First-principles data

PBEsol run on PuFe2Si2 in I4/mmm (remark: not the ground state) finished: net moment = 0.0 μB/atom
PBEsol run on PtNi7 in P-6m2, +1.2% biaxial strain in the (0001) plane finished: net moment = 0.6 μB/atom
BEEF-vdW run on MnCo3Ga2 in P-3m1 finished: net moment = 0.8 μB/atom
r2SCAN+rVV10 run on Ni2Co7 in Immm finished: net moment = 1.6 μB/atom
PBEsol run on PuIn2 in Cmmm, +1.5% biaxial strain in the (100) plane (remark: not the ground state) finished: net moment = 0.0 μB/atom
PBEsol+U run on Cr2O3 in Immm, spin spiral, turn angle 120° finished: net moment = 0.0 μB/atom
r2SCAN+SOC run on K2NiCl5 in I4mm finished: net moment = 0.1 μB/atom
HSE06 run on CrMn2Cl6 in C2/m finished: net moment = 1.6 μB/atom
r²SCAN run on Sr3Fe2O5 in Cmmm finished: net moment = 0.8 μB/atom
r²SCAN run on Sr2RuFeO6 in C2/m finished: net moment = 0.8 μB/atom
BEEF-vdW run on Y2Co2In in Immm finished: net moment = 0.2 μB/atom
r2SCAN+D3(BJ) run on HfVSn2S8 in P3m1, alternating spin-up and spin-down (0001) planes finished: net moment = 0.0 μB/atom
optB88-vdW run on FePd2 in Pnma finished: net moment = 1.2 μB/atom
PBEsol run on Pt2Pd3Ni3 in Pmmm finished: net moment = 0.4 μB/atom
TPSS run on Nb8AlCo3Mo4 in Pm-3m finished: net moment = 0.2 μB/atom
PBEsol run on MnFe2PdNi2 in Pmmm (remark: not the ground state) finished: net moment = 1.5 μB/atom
r²SCAN run on wolframite-type NiMoO4, biaxial ε∥ = -1%, (001) plane finished: net moment = 0.3 μB/atom
PBEsol run on Fe4IrPdSi2 in P-4m2 finished: net moment = 1.2 μB/atom
r²SCAN run on U2Pd2Sn in P4/mbm finished: net moment = 1.0 μB/atom
PBEsol run on Mn3Al5 in Cmmm finished: net moment = 0.0 μB/atom
rMS-RPBEl run on CoPd in Pmma, biaxial ε∥ = -3%, (001) plane finished: net moment = 1.2 μB/atom; vs expt.: unstrained CoPd (phase not stated): saturation moment per atom = 1.16 μB
SCAN+rVV10 run on HfMnRhFe in P-42m finished: net moment = 1.1 μB/atom
HSE06 run on CrBiO3 in Pm-3m finished: net moment = 0.0 μB/atom; vs expt.: CrBiO3 (C2/c): saturation moment per atom = 0.01 μB (in a saturating field, approximate weak net moment of antiferromagnet, below 120 K)
r2SCAN0 run on La2FeAlO6 in C2/m finished: net moment = 0.5 μB/atom